{"compound": "Y3CoAl3Sn2", "space_group": "P-62m", "method": "r²SCAN", "volume [Å³ per atom]": 21.3}
{"compound": "AgAlS4Sn", "space_group": "I-4", "method": "LDA", "volume [Å³ per atom]": 22.1}
{"compound": "IrMnV", "space_group": "P6_3/mmc", "method": "SevenNet-0 (machine-learned potential)", "remark": "without LO-TO splitting", "top optical phonon [cm⁻¹]": 192}
{"compound": "CsOsF6", "space_group": "R-3", "method": "AM05", "net moment [μB per atom]": 0.38}